First-principles data

## gallium zinc oxide (amorphous, 1 Ga per 1 Zn), Zn atom (with a share of the trapped electrons; neighbours O at 1.90 and 2.09 Å; nearest metal Zn at 2.62 Å; 1.56 Å from the defect) at an O vacancy (charge 0; the missing O was bonded to 1 Ga and 3 Zn; nearest metals Zn at 1.6 Å, Zn at 1.6 Å, Zn at 1.9 Å, Ga at 2.2 Å and Ga at 3.2 Å)
HSE06 on r2SCAN geometries results
remark: such values missed their lab check; a learned potential made the glass
⁶⁷Zn quadrupolar coupling constant C_Q: 37.0 MHz
quadrupolar asymmetry parameter η$_{Q}$: 0.83

## indium zinc oxide (amorphous, 1 In per 3 Zn), Zn atom (neighbours O at 1.91, 1.98 and 2.06 Å; H at 1.65 Å; nearest metal Zn at 2.69 Å; 1.65 Å from the defect) at an O vacancy holding one H (charge +1; as H on metal; the missing O was bonded to 1 In and 3 Zn; nearest metals Zn at 2.0 Å, Zn at 2.1 Å, In at 2.4 Å, Zn at 2.8 Å and Zn at 3.4 Å)
r²SCAN results
remark: such values missed their lab check; a learned potential made the glass
⁶⁷Zn quadrupolar coupling constant C_Q: 14.2 MHz
quadrupolar asymmetry parameter η$_{Q}$: 0.55

## amorphous multicomponent oxide with In, Ga and Zn cations in a mole ratio of 1:1:4, Zn atom (bonded to 4 O; to 5 O without the defect; 2.59 Å from the defect) at an O vacancy holding one H (charge -1; as H on metal; the missing O was bonded to 1 In, 1 Ga and 2 Zn; nearest metals Ga at 1.9 Å, Zn at 2.1 Å, In at 2.4 Å, Zn at 2.6 Å and In at 3.3 Å)
LAK on r2SCAN geometries results
remark: such values missed their lab check; a learned potential made the glass; it may ionize in a larger cell; metals trap two of the electrons, and in HSE06 such forms are almost never as stable as charge +1
⁶⁷Zn quadrupolar coupling constant C_Q: 17.3 MHz

## gallium zinc oxide (amorphous, 1 Ga per 2 Zn), Zn atom (bonded to 4 O; 3.59 Å from the defect) at interstitial H (charge -1; as a hydroxyl; nearest metals Zn at 2.4 Å, Zn at 2.5 Å, Zn at 2.6 Å, Zn at 2.6 Å and Ga at 3.2 Å)
LAK on r2SCAN geometries results
remark: such values missed their lab check; a learned potential made the glass; metals trap two of the electrons, and in HSE06 such forms are almost never as stable as charge +1; includes a lasting rearrangement of the glass
⁶⁷Zn quadrupolar coupling constant C_Q: -48.2 MHz

## gallium zinc oxide (amorphous, 2 Ga per 1 Zn), Zn atom (bonded to 4 O; 3.78 Å from the defect) at interstitial H (charge +1; as a hydroxyl; nearest metals Ga at 2.3 Å, Ga at 2.4 Å, Ga at 2.6 Å, Ga at 3.3 Å and Ga at 3.3 Å)
LAK on r2SCAN geometries results
remark: such values missed their lab check; a learned potential made the glass
⁶⁷Zn quadrupolar coupling constant C_Q: 44.6 MHz

## indium zinc oxide (amorphous, 1 In per 5 Zn), Zn atom (neighbours O at 1.87, 1.96, 2.04, 2.07 and 2.45 Å; nearest metal Zn at 2.74 Å; 3.59 Å from the defect) at interstitial H (charge +1; as a hydroxyl; nearest metals Zn at 2.2 Å, Zn at 2.3 Å, Zn at 2.4 Å, Zn at 2.5 Å and Zn at 2.6 Å)
r²SCAN results
remark: such values missed their lab check; a learned potential made the glass
⁶⁷Zn quadrupolar coupling constant C_Q: -27.7 MHz
quadrupolar asymmetry parameter η$_{Q}$: 0.12

## gallium zinc oxide (amorphous, 1 Ga per 5 Zn), Zn atom (bonded to 5 O; to 4 O without the defect; 3.57 Å from the defect) at an O vacancy (charge +2; the missing O was bonded to 1 Ga and 2 Zn; nearest metals Ga at 1.8 Å, Zn at 2.1 Å, Zn at 2.5 Å, Zn at 3.2 Å and Zn at 3.6 Å)
r²SCAN results
remark: such values missed their lab check; a learned potential made the glass
⁶⁷Zn quadrupolar coupling constant C_Q: -23.5 MHz
quadrupolar asymmetry parameter η$_{Q}$: 0.78

## indium zinc oxide (amorphous, 1 In per 2 Zn), Zn atom (bonded to 4 O; 2.78 Å from the defect) at an O vacancy (charge +2; the missing O was bonded to 2 In and 2 Zn; nearest metals In at 2.2 Å, Zn at 2.2 Å, In at 2.3 Å, Zn at 2.8 Å and Zn at 3.4 Å)
r²SCAN results
remark: such values missed their lab check; a learned potential made the glass
⁶⁷Zn quadrupolar coupling constant C_Q: 25.8 MHz
quadrupolar asymmetry parameter η$_{Q}$: 0.26

## indium zinc oxide (amorphous, 2 In per 1 Zn), Zn atom (bonded to 4 O; 3.83 Å from the defect) at an O vacancy with one H 2.7 Å away (charge -1; as H on metal; the missing O was bonded to 3 In and 1 Zn; the metals nearest to the vacant site are In at 1.5 Å, In at 2.1 Å, Zn at 2.2 Å, In at 2.4 Å and In at 3.7 Å)
r²SCAN results
remark: such values missed their lab check; a learned potential made the glass; it may ionize in a larger cell; metals trap two of the electrons, and in HSE06 such forms are almost never as stable as charge +1
⁶⁷Zn quadrupolar coupling constant C_Q: 10.2 MHz
quadrupolar asymmetry parameter η$_{Q}$: 0.45

## a-InGaZnO$_{4}$ cooled at a rate of 3 × 10¹² K/s, Zn atom (bonded to 3 O; to 4 O without the defect; 1.64 Å from the defect) at an O vacancy (charge 0; the missing O was bonded to 1 In, 1 Ga and 1 Zn; nearest metals Ga at 1.6 Å, Zn at 1.6 Å, In at 1.9 Å, Ga at 3.5 Å and Ga at 3.6 Å)
LAK on r2SCAN geometries results
remark: such values missed their lab check; a learned potential made the glass
⁶⁷Zn quadrupolar coupling constant C_Q: -10.6 MHz

## amorphous In-Ga-Zn oxide (In:Ga:Zn = 1:3:6), Zn atom (bonded to 4 O; to 5 O without the defect; 3.09 Å from the defect) at an O vacancy (charge +2; the missing O was bonded to 1 In and 3 Zn; nearest metals Zn at 2.0 Å, Zn at 2.0 Å, In at 2.4 Å, Zn at 2.5 Å and Zn at 2.9 Å)
LAK on r2SCAN geometries results
remark: such values missed their lab check; a learned potential made the glass
⁶⁷Zn quadrupolar coupling constant C_Q: 31.0 MHz

## amorphous multicomponent oxide with In, Ga and Zn cations in a mole ratio of 2:1:3, Zn atom (bonded to 5 O at 1.95 to 2.31 Å), pristine, quenched model 6
HSE06 on r2SCAN geometries results
remark: such values missed their lab check; a learned potential made the glass
⁶⁷Zn quadrupolar coupling constant C_Q: 25.9 MHz